| formula | symmetry | case | experimental value | method | remark | result |
|---|---|---|---|---|---|---|
| Ru6Al2GaB6 | No. 12 | - | - | SOGGA | - | density of states within about 0.4 eV of the Fermi energy 0.326 states/eV per atom |
| PdCrO4 | No. 65 | 120-degree spiral spin configuration | - | DFT (LDA) | - | density of states within about 0.4 eV of the Fermi energy 0.444 states/eV per atom; largest single-site spin moment (m_max) 1.230 Bohr magnetons |
| Ta3NbW2C3 | P3m1 | P3m1 order with 0% unlike pairs | - | DFT (LDA) | - | density of states within about 0.4 eV of the Fermi energy 0.377 states/eV per atom |
| Co5Al6 | No. 71 | - | - | r2SCAN+rVV10 | - | density of states within about 0.4 eV of the Fermi energy 0.397 states/eV per atom |
| SrPtSn | No. 198 | - | - | DFT-HSE06 | - | density of states within about 0.4 eV of the Fermi energy 0.282 states/eV per atom |
| MgIrAgIn | No. 215 | - | - | DFT-PBEsol | - | density of states within about 0.4 eV of the Fermi energy 0.360 states/eV per atom; E − E(F-43m ordering) -5.665 meV atom⁻¹ |
| TaNb3As4Se4 | No. 5 | 10 GPa | - | OFR2 | - | density of states within about 0.4 eV of the Fermi energy 0.592 states/eV per atom |
| Co5AgAl6 | No. 65 | - | - | LAK | - | density of states within about 0.4 eV of the Fermi energy 0.350 states/eV per atom; spin polarisation of the electronic states near the Fermi level 10.67 %; largest single-site spin moment (m_max) 1.054 Bohr magnetons |
| CuAuLi8 | No. 88 | (001) biaxial strain, ε∥ = +1%, ε⊥ = 0 | - | optPBE-vdW | - | density of states within about 0.4 eV of the Fermi energy 0.377 states/eV per atom |
| UCo4B | No. 191 | - | - | TM | doubtful | density of states within about 0.4 eV of the Fermi energy 1.038 states/eV per atom; spin polarisation of the electronic states near the Fermi level -38.70 %; largest single-site spin moment (m_max) 1.737 Bohr magnetons |
| Pt2NiPdSe8 | No. 2 | cell parameters taken from Pt2NiPdS8 | - | rVV10 | - | density of states within about 0.4 eV of the Fermi energy 0.411 states/eV per atom |
| Ba2YAuO6 | No. 123 | P4/mmm ordered phase, 33% dissimilar pairs | - | DFT-HSE06 | - | density of states within about 0.4 eV of the Fermi energy 0.503 states/eV per atom |
| Mg4NiRhRu2Sb4 | No. 23 | - | - | HISS | - | density of states within about 0.4 eV of the Fermi energy 0.337 states/eV per atom |
| W3Hf2Ta3C8 | No. 10 | - | - | DFT-r2SCAN | - | density of states within about 0.4 eV of the Fermi energy 0.293 states/eV per atom; shear modulus (VRH average) 224.4 GPa; VRH-averaged elastic modulus E 549.4 GPa; Hill-averaged Poisson ratio 0.224; vL (polycrystal) 6.599 km/s; S-wave velocity of the polycrystalline material 3.935 km/s |
| Pd2AlSn | No. 14 | - | - | DFT-r2SCAN | - | density of states within about 0.4 eV of the Fermi energy 0.267 states/eV per atom |
| Hf2CoAl3 | No. 194 | - | - | DFT-PBEsol | - | density of states within about 0.4 eV of the Fermi energy 0.879 states/eV per atom; spin polarisation of the electronic states near the Fermi level 0.16 %; shear modulus (VRH average) 94.32 GPa; VRH-averaged elastic modulus E 230.9 GPa; elastic modulus C11 257.4 GPa; elastic modulus C12 80.30 GPa |
| Ni12AlP3 | No. 123 | 12 GPa | - | HISS | - | density of states within about 0.4 eV of the Fermi energy 0.330 states/eV per atom |
| paramontroseite VO2 | Pnma | -2.4% biaxial strain in the (010) plane, other dimensions held | - | DFT-r2SCAN | - | density of states within about 0.4 eV of the Fermi energy 0.395 states/eV per atom; spin polarisation of the electronic states near the Fermi level 99.87 %; largest single-site spin moment (m_max) 0.829 Bohr magnetons; energy relative to the unstrained structure 7.230 meV atom⁻¹; average in-plane stress (tensile positive) -4.921 GPa |
| Nb3AlN2 | P63/mmc | -1% biaxial strain in the (0001) plane | - | SCAN+rVV10 | - | density of states within about 0.4 eV of the Fermi energy 0.600 states/eV per atom |
| Li2GaMnSe4 | No. 10 | ferromagnetic (001) planes stacked antiferromagnetically | - | N12 | - | density of states within about 0.4 eV of the Fermi energy 0.398 states/eV per atom; largest single-site spin moment (m_max) 3.259 Bohr magnetons |
| Nb3Se4 | No. 176 | - | - | MN15-L | - | density of states within about 0.4 eV of the Fermi energy 0.434 states/eV per atom |
| Ag2CuNTe4 | P-421m | - | - | DFT-PBEsol | - | density of states within about 0.4 eV of the Fermi energy 0.512 states/eV per atom; E − E(I-4 ordering) 4.906 meV atom⁻¹ |
| L10 NiFe | - | +3% [100] uniaxial strain, lateral dimensions fixed | unstrained Fe0.5Ni0.5 (alloy, Fm-3m): ordered moment 2.54 μB (single crystal, for Fe, 300 K, disordered, neutron scattering) | DFT-PBEsol | not the ground state | density of states within about 0.4 eV of the Fermi energy 1.290 states/eV per atom; largest single-site spin moment (m_max) 2.440 Bohr magnetons; energy relative to the unstrained structure 9.573 meV atom⁻¹; axial stress under uniaxial loading (tensile positive) 9.443 GPa |
| Ge3Si4C5 | No. 156 | - | - | OFR2 | - | density of states within about 0.4 eV of the Fermi energy 0.174 states/eV per atom |
| Ag4InGa | No. 63 | biaxially strained by -0.5% in the (100) plane | - | DFT-HSE06 | - | density of states within about 0.4 eV of the Fermi energy 0.198 states/eV per atom; energy relative to the unstrained structure 0.436 meV atom⁻¹; average in-plane stress (tensile positive) -0.822 GPa |
| Sn5S2Se4Te4 | No. 156 | - | - | r2SCAN+D3(BJ) | - | density of states within about 0.4 eV of the Fermi energy 0.223 states/eV per atom |
| CoPt2Pd5 | No. 139 | ferromagnetic (001) planes stacked antiferromagnetically | - | PBEsol+SOC | - | density of states within about 0.4 eV of the Fermi energy 1.454 states/eV per atom; largest single-site spin moment (m_max) 2.150 Bohr magnetons; largest absolute orbital contribution to an atom's magnetic moment 0.152 Bohr magnetons |
| Y12AlSn3 | No. 123 | - | - | DFT-HSE06 | - | density of states within about 0.4 eV of the Fermi energy 1.059 states/eV per atom |
| CoZr4N5 | No. 87 | FM | - | HISS | - | density of states within about 0.4 eV of the Fermi energy 0.160 states/eV per atom; spin polarisation of the electronic states near the Fermi level 10.21 %; largest single-site spin moment (m_max) 2.098 Bohr magnetons |
| FeZn12 | No. 204 | - | - | r2SCAN+rVV10 | - | density of states within about 0.4 eV of the Fermi energy 0.334 states/eV per atom; spin polarisation of the electronic states near the Fermi level -5.95 %; largest single-site spin moment (m_max) 2.550 Bohr magnetons |
| Y2C3 | I-43d | - | - | mBEEF | - | density of states within about 0.4 eV of the Fermi energy 0.337 states/eV per atom |
| Sr2Pb2SiGe | No. 74 | - | - | DFT-r2SCAN | - | density of states within about 0.4 eV of the Fermi energy 0.589 states/eV per atom |